Simulation summary

With r²SCAN+rVV10, we obtain for a vacancy on the Mo sublattice paired with a neighbouring H adatom in free-standing monolayer 2H-MoTe2 (remark: the same atoms are lower as another defect; not checked against measurements) a pair binding energy for neutral pair from neutral constituents (positive means attraction) of 1.55 eV.